Simulation summary

HSE06 ΔSCF gives an Al atom (bonded to 4 O at 1.71 to 1.86 Å; 2.3 Å from the defect's centre; 2.8 Å into the amorphous Al2O3 from the interface) at interstitial H (charge +1; 4.0 Å into the amorphous Al2O3 from the interface) in a stack of amorphous Al2O3 on an amorphous SiO2 substrate (remark: atoms' shifts narrowly missed their lab check; one small model of the interface; the frozen core made Al's shifts 12% off in test molecules) an Al 2p binding energy shift relative to the average inside the defect-free amorphous Al2O3 of 1.44 eV.
r²SCAN gives tetragonal (P42/nmc) HfO2 with Sc on 12.5% of the cation sites and compensating vacancies on 3.12% of the O sites (clamped to the polar phase's (111) plane at -2% biaxial strain, in its own lowest orientation, one quasi-random Hf28Sc4O62 cell) (remark: the same calculation in r2SCAN+rVV10 missed its lab check; the tetragonal cell is distorted, and is tetragonal only on average) a mean static relative permittivity at constant strain of 26.7, a static ε_zz at fixed strain, z along the film normal and the fourfold axis at about 55° to z of 28.4, a smallest principal static relative permittivity, strain-clamped of 19.7, a middle principal static relative permittivity at fixed strain of 29.3 and a largest principal low-frequency dielectric constant, clamped (fixed strain) of 31.1.
CCSD(T)//ωB97X-D3(BJ) gives the gas-phase dissociation AlH(NHtBu) → AlH + NHtBu (remark: not checked against measurements) a bond dissociation energy at 0 K of 2.81 eV.
ωB97M-V//ωB97X-D3(BJ) gives the gas-phase dissociation PH2(NEtMe) → PH2 + NEtMe (remark: not checked against measurements) a bond dissociation energy at 0 K of 2.80 eV.